rMS-RPBEl predicts that Ru_Pd (site 2 of 2) in D022 NbPd3 (1 out of 27) has a density of states N(E) averaged over approximately E_F ± 0.4 eV of 0.519 states/eV per atom.
AM05 predicts that D022 InPd3 (remark: doubtful: the average over energy may be far from the value at the Fermi level itself, and can even change the other way) has a density of states N(E) averaged over approximately E_F ± 0.4 eV of 0.599 states/eV per atom.
rMS-RPBEl predicts that neutral Sr_i in Al7SiSr2 (P-4m2) (40-atom host supercell) has a density of states N(E) averaged over approximately E_F ± 0.4 eV of 0.320 states/eV per atom.
r2SCAN+SOC gives BaRuRhP2 (I-4m2) a density of states N(E) averaged over approximately E_F ± 0.4 eV of 0.361 states/eV per atom.
rev-vdW-DF2 gives Ta substituting for Nb (site 1 of 3) in Nb3MoAl2C2 (P3m1) (1 in 12) a density of states N(E) averaged over approximately E_F ± 0.4 eV of 0.398 states/eV per atom.
r²SCAN gives Si_Ga in θ-CuGa2 (dopant: Si, 12.5%) a density of states N(E) averaged over approximately E_F ± 0.4 eV of 0.255 states/eV per atom.
optB86b-vdW gives neutral V_Sr in Ge4Ni4Sr3 (I-43m) (33-atom host supercell) a density of states N(E) averaged over approximately E_F ± 0.4 eV of 0.616 states/eV per atom.
HSE06 gives CoPt4Ni3Si8 (Pm) a density of states N(E) averaged over approximately E_F ± 0.4 eV of 0.186 states/eV per atom.
HSE12s gives Ti3Co2Si3 (Cmcm) a density of states N(E) averaged over approximately E_F ± 0.4 eV of 0.473 states/eV per atom.
r2SCAN+SOC gives Pb_Al in Ag3Al2La (P6/mmm) (1 out of 12) a density of states N(E) averaged over approximately E_F ± 0.4 eV of 0.537 states/eV per atom.
mBEEF gives neutral V_Ti (site 3 of 3) in C4Si2TaTi5 (P-3m1) (48-atom host supercell) a density of states N(E) averaged over approximately E_F ± 0.4 eV of 0.332 states/eV per atom.
r²SCAN predicts that AuCa2NPt (P4/mmm) has a density of states N(E) averaged over approximately E_F ± 0.4 eV of 0.418 states/eV per atom.
PBEsol predicts that neutral Au_Ga (next to 4 Au and 6 Cu) in Au3Cu7Ga4 (P-1) (28-atom host supercell) has a density of states N(E) averaged over approximately E_F ± 0.4 eV of 0.295 states/eV per atom.
TASK predicts that neutral Au_Mg in Au3CuMg (C2/c) (30-atom host supercell) has a density of states N(E) averaged over approximately E_F ± 0.4 eV of 0.259 states/eV per atom.
PBEsol gives W substituting for V in NbVFe2 (P4/mmm) (1 in 8) (remark: doubtful: it relaxed to a cell whose proportions differ from the given one's by over 8%) a density of states N(E) averaged over approximately E_F ± 0.4 eV of 0.936 states/eV per atom, a degree of spin polarisation around E_F of -4.56 %, a total spin moment per cell of 2.34 Bohr magnetons and a max. atomic spin moment m_s of 0.184 Bohr magnetons.
PBEsol predicts that a neutral Cu-on-Rh antisite in YRh3Cu2 (P6/mmm) (36-atom cell) has a density of states N(E) averaged over approximately E_F ± 0.4 eV of 0.870 states/eV per atom.
HSE06 gives Ta_Ti (site 2 of 2) in AsC2GaTi4 (P-6m2) (1 out of 16) a density of states N(E) averaged over approximately E_F ± 0.4 eV of 0.357 states/eV per atom.
PBEsol predicts that BaCuGa2Pd (Cmme) has a density of states N(E) averaged over approximately E_F ± 0.4 eV of 0.559 states/eV per atom.
BLYP gives W substituting for Ti (site 1 of 3) in Ti5Co3 (P4/mmm) (1 in 20) a density of states N(E) averaged over approximately E_F ± 0.4 eV of 1.055 states/eV per atom, a degree of spin polarisation around E_F of 1.65 % and a max. atomic spin moment m_s of 0.455 Bohr magnetons.
PBEsol predicts that Fe_Cu (4-fold site) in Al2Cu9Sr3 (C2/m) (1 out of 18) has a density of states N(E) averaged over approximately E_F ± 0.4 eV of 0.483 states/eV per atom, a degree of spin polarisation around E_F of -11.09 % and a max. atomic spin moment m_s of 2.277 Bohr magnetons.
SOGGA gives MnPt2Zr (P4/mmm) a density of states N(E) averaged over approximately E_F ± 0.4 eV of 0.575 states/eV per atom, a degree of spin polarisation around E_F of -79.05 % and a max. atomic spin moment m_s of 3.069 Bohr magnetons.
optB88-vdW predicts that a neutral Ti vacancy (next to 1 Ge and 4 Si) in Ti2V2GeSi (P4mm) (24-atom cell) has a density of states N(E) averaged over approximately E_F ± 0.4 eV of 0.762 states/eV per atom.
r2SCAN+SOC gives neutral V_N (next to 2 Ca, 3 Y and 1 Zr) in CaN6Y3Zr2 (C2/m) (36-atom host supercell) a density of states N(E) averaged over approximately E_F ± 0.4 eV of 0.196 states/eV per atom.
r2SCAN+rVV10 gives neutral v_V in Co2MgV (P4/mmm) (32-atom host supercell) (remark: doubtful) a density of states N(E) averaged over approximately E_F ± 0.4 eV of 0.682 states/eV per atom, a degree of spin polarisation around E_F of -1.80 %, a total spin moment per cell of 7.607 Bohr magnetons and a max. atomic spin moment m_s of 0.996 Bohr magnetons.